Computed values

According to r²SCAN, orthorhombic perovskite lanthanum indium oxide has a total (electronic + ionic) dielectric constant of 24.6. When LaInO3 (Pnma) is measured, the static permittivity is 39 (perovskite).

At the r²SCAN level, zinc-blende cadmium monosulfide (ε = +2.4% along [111], all other strain components zero) shows a total (electronic + ionic) dielectric constant of 9.5. In the lab, unstrained CdS (P63mc) shows a static permittivity of 9.53 (compressional-mode transducer orientation).

According to GGA-PBEsol, MgBeGe2AsP3 in No. 1 (remark: doubtful) has a total (electronic + ionic) dielectric constant of 13.2.

According to GGA-PBEsol, Sr2LaAgF8 in No. 139 has a total (electronic + ionic) dielectric constant of 8.8.

At the GGA-PBEsol level, AlGa3GeO8 in No. 8 shows a total (electronic + ionic) dielectric constant of 10.2.

According to r²SCAN+D4, RbMgCl3 in Pm-3m has a total (electronic + ionic) dielectric constant of 8.2.

At the GGA-PBEsol level, Cs2CuAuO4 in No. 38 (remark: doubtful) shows a total (electronic + ionic) dielectric constant of 7.2.

According to r²SCAN, K2NaYI6 in No. 146 has a total (electronic + ionic) dielectric constant of 6.8.

At the GGA-PBEsol level, pyrite-type SiN2 (+2.4% biaxial strain parallel to (001)) shows a total (electronic + ionic) dielectric constant of 12.1.

At the GGA-PBEsol level, ordered Cs0.25K0.75Cl in No. 65 shows a total (electronic + ionic) dielectric constant of 6.0.

At the GGA-PBEsol level, SrSnO3 (strontium tin oxide) in No. 74 (+1.5% shear, axes [010] and [100]) shows a total (electronic + ionic) dielectric constant of 19.9. In the lab, unstrained SrSnO3 (Pnma) shows a static permittivity of 12 (ceramic).

At the GGA-PBEsol level, CaAl2Si2O8 (CAS2) in No. 147 shows a total (electronic + ionic) dielectric constant of 6.6. When CaAl2Si2O8 (anorthite, P-1) is measured, the static permittivity is 7.4 (ceramic, microwave frequency).

According to GGA-PBEsol, MgGa2Se3Te in No. 1 (+1.5% uniaxial deformation along [010]) has a total (electronic + ionic) dielectric constant of 10.5.

According to GGA-PBEsol, Na2InAlS4 in No. 82 has a total (electronic + ionic) dielectric constant of 7.9.

According to GGA-PBEsol, LiTaIrAl in No. 216 (under 8 GPa) (remark: doubtful) has a total (electronic + ionic) dielectric constant of 31.6.

At the GGA-PBEsol level, BeZn4SeTe4 in No. 44 ((001) biaxial strain, ε_∥ = +1.5%, ε_⊥ = 0) shows a total (electronic + ionic) dielectric constant of 11.5.